| Compound | System | Method | Remark | Result |
|---|---|---|---|---|
| Si(110), with one H on each top Si atom, then modified (H replaced by F: 9.6 per nm²) | recoil ejection of SiF from the surface, kick along the outward normal to the group SiF as a whole, which has 3 Si-Si bonds to the surface and whose Si lies 1.34 Å below the highest atom, 1.25 nm² cell at 0 K | r2SCAN meta-GGA | this method missed its lab check on differences between elements' cohesive energies | frozen-atom removal energy (to take neutral SiF far away with every atom frozen) 6.35 eV |
| CuCl(110) | reaction Cu(CO)* + CO(g) → Cu(CO)2* at a top Cu atom (originally bonded to 3 Cl), 1.60 nm² cell | r2SCAN+rVV10 | not checked against measurements; a state may be metastable; the whole slab distorted, so it may not be the real surface | reaction energy of the ligand's uptake -0.55 eV |
| clean Cu₂O(111) surface | surface Cu atom (bonded to 2 O; 1.1 Å below the adsorbate-free surface's top heavy atom; one of 2 alike) beside reacted AlMe3 (split into CH3Al (on O), CH3 (on O) and CH3CuO (with CuO from the slab, with no bond to the surface)), θ = 0.81 nm⁻² | r2SCAN on r2SCAN+rVV10 geometries | another termination may be more stable; the surface is metastable, as it has a lower form; includes a rearrangement of the slab; other products may be lower | Bader charge of Cu (ground state) 0.54 e; Bader charge of Cu (with the core hole, counting its charge) 1.08 e |
| I atom transfer from adsorbed AlCl₂I to the Al-terminated Ni₂Al₃(10-11) surface, leaving AlCl₂* | - | harmonic transition-state theory on r2SCAN+rVV10//rev-vdW-DF2 | the same calculation in rev-vdW-DF2 missed its lab check on barriers | log10 of the forward rate constant in s⁻¹ (200 °C) 9.3; log10 of the forward rate constant in s⁻¹ (300 °C) 9.9; log10 of the forward rate constant in s⁻¹ (400 °C) 10.4; log10 of the backward rate constant in s⁻¹ (300 °C, per site at unit coverages) 10.0; log10 of the reaction probability per collision from the gas (300 °C) 0.0 |